With r²SCAN+rVV10, we obtain for a (31-1) slab of CaSr3N2Cl2 (Cm, monoclinic) a surface energy per unit area of 0.61 J m⁻².
With DFT (r2SCAN), we obtain for a (102) slab of La2Ni4ZnSi3 (lanthanum nickel zinc silicide) (P-4m2, tetragonal) (spin polarisation off) a surface energy per unit area of 1.42 J m⁻².
With DFT (r2SCAN), we obtain for a (001) slab of Mg-Ag compound Mg3Ag2 (I4/mmm, tetragonal) a surface energy per unit area of 0.78 J m⁻².
With DFT (r2SCAN), we obtain for the (111) surface of FeIr7 (Fm-3m) a surface energy per unit area of 2.44 J m⁻².
Calculations on the (111) surface of BaMg2UN4 (Fmm2) with DFT (r2SCAN) (remark: may be polar) yield a surface energy per unit area of 0.60 J m⁻².
Calculations on the (110) surface of KAgSe (P4/nmm) with r²SCAN+rVV10 yield a surface energy per unit area of 0.44 J m⁻².
Calculations on a (121) slab of CuY2Ge4O12 (P-1, triclinic) with DFT (r2SCAN) yield a surface energy per unit area of 0.95 J m⁻².
Calculations on a (10-11) slab of La4SiO2 (R-3m, rhombohedral) with r²SCAN+rVV10 yield a surface energy per unit area of 0.80 J m⁻².
Calculations on the (110) surface of KDySe4 (P4/nbm) with r²SCAN+rVV10 yield a surface energy per unit area of 0.52 J m⁻².
Calculations on a (11-22) slab of SrNi2F6 (strontium nickel fluoride) (P-31m, trigonal) with DFT (r2SCAN) yield a surface energy per unit area of 0.70 J m⁻².
With DFT (r2SCAN), we obtain for a (110) slab of La-Ni-Zn compound La12Ni6Zn (Im-3, cubic) (spin polarisation off) a surface energy per unit area of 0.80 J m⁻².
With DFT (r2SCAN), we obtain for the (010) surface of KPbBP2O8 (Cc) a surface energy per unit area of 0.63 J m⁻².